Crystal & Symmetry & Method & Magnetic moment [μB/atom] \\
\hline
Ag2BaGeAs & I4mm, #107 & r²SCAN+rVV10 & 0.00 \\